Calculated properties

crystal, symmetry, theory, ΔH_mix relative to Ga5AlSb6 (Cm) and Ga5AlP6 (Cm) [meV/atom]
Ga5AlSbP5, "Cm, #8", PBE, 39.81